First-principles data

the (323) twin boundary in θ-CuAl2 was studied in PBEsol (remark: not checked against measurements; sensitive to the k-points), where its grain boundary energy per unit area equals 0.423 J m-2.
interstitial H in amorphous InGaZnO4 of low density (5.53 g/cm³) (168-atom sample no. 7) was studied in r²SCAN + transition-state theory (remark: a learned potential made the glass; the activation energy is too high, to judge by measurements), where its log10 of the defect diffusion coefficient in cm²/s for charge state +1 at 100 °C equals -16.3, its log10 of the defect diffusion coefficient in cm²/s for charge state +1 at 200 °C equals -13.1, its log10 of the defect diffusion coefficient in cm²/s for charge state +1 at 300 °C equals -11.1 and its log10 of the defect diffusion coefficient in cm²/s for charge state +1 at 400 °C equals -9.6.
The reaction Si-O + HF → Si-F + H-O of one molecule with one Si-O bond in SiO2 (amorphous) (in the product state after cleavage of one typical Si–O bond (length 1.62 Å, Si–O–Si angle 128°, Si center bound to 4 O, departing O to 2 Si)) was studied in r²SCAN+rVV10 (remark: a learned potential made the glass), where its net Bader charge of the silicon atom under attack equals 3.27 e, its Bader charge on the leaving O atom equals -1.47 e, its partial charge (Bader) on the molecule's F equals -0.85 e and its partial charge (Bader) on the transferred H equals 0.66 e.
Mn_i diffusion in ZrN (zirconium nitride) (Fm-3m) was studied in optB86b-vdW on r²SCAN geometries (remark: not checked against measurements), where its 3D migration barrier equals 0.41 eV and its solution energy at the highest saddle point, relative to bulk Mn equals 7.00 eV.
Within r²SCAN+rVV10, the band of the skeletal bend at Al bonded to six O (mixed with the antisymmetric Al-O stretch of O bonded to two Al and Hf; skeletal bend at Hf bonded to six O; one mode per cell) at the reacting site after the step O-H* + Hf(OMe)4 → O-Hf(OMe)3* + MeOH on hydroxylated α-Al2O3(0001), with 15.3 bridging OH per nm² (1.4 nm² cell) (remark: not checked against measurements; the product may have lower forms; less sure, as it couples to atoms that were held) is found to have an IR intensity per cell from the dynamic dipole normal to the surface of 50 km/mol.
V_O in rutile TiO2 (charge 0, spin 1, about C1 symmetry, nucleus: O with 3 Ti at 1.87 to 2.03 Å, 2.03 Å from the atom with the most spin, the lower in isotropic coupling's size of 2 such) was studied in DD-PBE0 on HSE06 geometries (remark: the sign means little, as η is near 1), where its ¹⁷O quadrupole coupling constant equals -1.21 MHz.
the Mg + P system (two neutral atoms in free space) (lowest unrestricted SCF solution located) was studied in scalar-relativistic MP2 (remark: less sure, as one determinant describes the pair poorly; unlike r2SCAN's), where its number of excess majority-spin electrons at a distance of 2.2 Å equals 3.
Within ωB97X-D3(BJ), the gas-phase reaction Si(CH3)2(N(CH3)2)2 + SiH3OH → Si(CH3)2(OSiH3)(N(CH3)2) + HN(CH3)2 (second reactant: a molecular model of a lone silanol, in its smallest model; surface modeled: silica) is found to have a Si–N bond distance (reacting bond, first reactant) of 1.73 Å, a Mayer bond order of the reacting Si-N bond in the first reactant of 1.09, a Hirshfeld charge q_Si in reactant 1 of 0.43 e, a R_H–O (reacting bond in reactant 2) of 0.96 Å and a Mayer bond index for the H-O bond that reacts in the second reactant of 0.94.
the gas-phase reaction BH3(AsH3) → BH3 + AsH3 was studied in a collision-limit estimate on ωB97M-V//PBE0-D3(BJ) (remark: not checked against measurements), where its upper limit of log10 k∞ (k∞ in s⁻¹) at 200 °C equals 10.2, its upper limit of log10 k∞ (k∞ in s⁻¹) at 300 °C equals 11.3 and its upper limit of log10 k∞ (k∞ in s⁻¹) at 400 °C equals 12.1.
Within rev-vdW-DF2, the reaction Ru(chd)(CO)3* → Ru(cyclo[CH2CHCHCHCHCH])(CO)3* + H* on Ru(10-15) (chd: 1,3-cyclohexadiene) (remark: this method missed its lab check; the barrier may be far too high, as the path may not begin at the reactant's lowest pose; it probably has a faster way to split) is found to have an E_a from the adsorbed reactant of 0.83 eV and a saddle-point energy with respect to the gaseous reactant of -3.24 eV.
An O vacancy (charge 0; 3.1 Å into the amorphous SiO2 from the interface; nearest its centre are Si at 1.4 Å, Si at 1.4 Å and O at 2.3 Å) in a stack of SiO2 layer on the (001) surface of silicon was studied in PBEsol on HSE06 geometries (remark: atoms' shifts narrowly missed their lab check; one small model of the interface), where its defect-induced O 1s BE shift without final-state effects (mean of 2 atoms 4.0 Å from the defect center) equals 0.00 eV and its initial-state Si 2p XPS shift produced by the defect at a single atomic site 4.1 Å from its center equals 0.05 eV.
Within ωB97M-V/SMD//B3LYP-D4 with no outer waters, [Fe(C3H7NO2)(OH)(H2O)4]²⁺(aq) (octahedral, sextet, ligand bound by 1 carboxyl O, protonated at amine N; ligand, in any protonation state: β-alaninate) is found to have a Wiberg index of the iron–carboxyl oxygen bond of 0.23, a Wiberg bond index (WBI) between Fe and the hydroxo ligand of 0.67, a minimum Fe–water Wiberg bond order of 0.19 and a largest Fe–water Wiberg bond order of 0.24.
An F atom (in C5HF6O2; bonded to C; F-C 1.34 Å; one of 3 alike) of reacted hexafluoroacetylacetone (enol) (split into C5HF6O2 (on Hf) and H (on O)) on clean m-HfO2(-111) (θ = 0.76 nm⁻²) was studied in PBEsol ΔSCF on r²SCAN+rVV10 geometries (remark: its lab check passed, but had no case like this; other products may be lower), where its E_B(F 1s) (adsorbate-free surface E_vac = 0, calibrated to one experimental line) equals 693.43 eV.
Within rev-vdW-DF2, Ti(HCl)(NH) on the mixed nitrogen/titanium-terminated TiN (100) surface is found to have a d(Ti_ads–N_surf), shortest of 1.92 Å, a shortest adsorbate-surface Ti-Ti bond length of 2.83 Å, a d(N_ads–Ti_surf), shortest of 2.04 Å, a Ti–Cl bond distance in the adsorbate of 2.48 Å, a Cl–H bond distance in the adsorbate of 1.39 Å and a Ti–N bond distance in the adsorbate of 1.83 Å.
near-interfacial oxygen vacancy in the Al2O3/GaN(0001) system (N-face (000-1) GaN/a-Al2O3 interface 2, site 1.7 Å into the Al2O3, bonded to 3 Al) was studied in TASK (remark: one site in one model; shallow levels aren't counted; the defect moves or rebonds away from this site; a lower structure may be missing), where its charge state with minimum formation energy at the GaN VBM equals 2 e and its stable charge state for the Fermi level at the GaN conduction band minimum equals 0.00 e.
The reaction Zr(C2H5)2* + F* + C2H6(g) → Zr(C2H5)3* + HF(g) at the added Zr atom (originally bonded to 6 F) on β-phase ZrF4(100) with a single added ZrF4 unit (in-plane supercell area: 1.54 nm2) was studied in rev-vdW-DF2//r²SCAN+rVV10 (remark: not checked against measurements), where its ligand uptake energy (negative = exothermic) equals 2.97 eV.
the reaction AlH(CH3)F* → Al(CH3)F* + H* on Al-terminated γ-TiAl(110) was studied in r²SCAN+rVV10//rev-vdW-DF2 (remark: the same calculation in rev-vdW-DF2 missed its lab check; the slab's lower magnetic state isn't used), where its E_a from the adsorbed reactant equals 0.01 eV and its saddle-point energy with respect to the gaseous reactant equals -2.12 eV.
Within PBEsol (partly with r²SCAN force constants) + T-matrix and Boltzmann transport, the N vacancy in wurtzite InN (P63mc) (+3 charge state, 1 × 10²⁰ defects per cm³, excluding phonon scattering by free carriers) (remark: the same calculation in r2SCAN missed its lab check on dopants that give free carriers; the defect's scattering is probably a little low; the host's gap nearly or wholly closes in this functional; a lower structure may have been missed; this charge state may not be the stable one) is found to have an average inverse phonon lifetime due to defects at 0.5 THz of 0.11 ns⁻¹, an average inverse phonon lifetime due to defects at 1 THz of 2.0 ns⁻¹, an average inverse phonon lifetime due to defects at 1.5 THz of 24 ns⁻¹, an average inverse phonon lifetime due to defects at 2 THz of 120 ns⁻¹, an average inverse phonon lifetime due to defects at 3 THz of 86 ns⁻¹ and an average inverse phonon lifetime due to defects at 4 THz of 62 ns⁻¹.
Within r2SCAN, a Zn atom (bonded to 3 O; 3.36 Å from the defect) at an O vacancy holding one H (charge +1; as H on metal; the missing O was bonded to 1 In and 3 Zn; nearest metals Zn at 1.6 Å, Zn at 2.3 Å, In at 2.3 Å, Zn at 2.9 Å and Zn at 3.6 Å) in amorphous InZnO_x (In/Zn = 1/2) (remark: not checked against measurements; a learned potential made the glass; includes a lasting rearrangement of the glass; without the cell's charged background, about 0.2 eV higher per unit of positive charge; with the core hole its sign may differ) is found to have a Zn 1s binding energy shift in the initial-state approximation, relative to the Zn mean in the pristine film of 0.73 eV and an initial-state Zn 1s core-level shift (CLS) from the same atom's binding energy in the pristine structure of -0.04 eV.
Within ωB97M-V//ωB97X-D3(BJ), the gas-phase dissociation Ni(OH)(Me-amd)⁻ → Ni(OH)⁻ + Me-amd (Me-amd: N,N'-dimethylacetamidinato) (remark: not checked against measurements; the double hybrid and the other functionals disagree; a ground state's spin is unsure) is found to have an E_diss at 0 K of 3.52 eV.
Within HSE06 (relaxed in HSE06), oxygen interstitial (O_i) in amorphous In-Ga oxide with In:Ga = 1:5 (site where the 0 charge state forms a peroxide anion, each O coordinated to two Ga, at 1.99 and 2.07 Å for one O and 1.88 and 2.34 Å for the other) (remark: a learned potential made the glass; not checked against measurements, and a related check on crystals missed; the RPA puts such levels lower in energy; one site in one model) is found to have a (0/-2) CTL below the CBM of 1.98 eV.
A kink in the B step (close-packed, with a triangular microfacet) on the (111) surface of Cu (Fm-3m) (unreconstructed, from the vicinal (17 19 9) surface with kinks 11.4 Å apart and terraces 7.3 Å wide) was studied in PBEsol, where its relaxation-induced lowering of the kink energy ε_k equals 33 meV and its number of extra broken bonds per kink relative to the straight step (3.03 Å cutoff) equals 1.
single Rh atom on freestanding InSe monolayer with one Se vacancy in the top Se layer (adsorbed from above, 63-atom sheet supercell) was studied in r²SCAN+rVV10, where its ε_HOMO relative to E_vac on the atom's side equals -6.03 eV and its E_LUMO vs. vacuum level on the side with the atom equals -5.44 eV.
Within HSE06 (partly with r²SCAN force constants) + T-matrix and Boltzmann transport, N_As in zinc blende GaAs (F-43m) (neutral point defects, number density 1·10²⁰ cm⁻³) (remark: the same calculation in r2SCAN missed its lab check) is found to have a reduction in lattice thermal conductivity at 300 K of 27 % and an added lattice thermal resistivity Δ(1/κ_L) at 300 K of 7.8 m K/kW.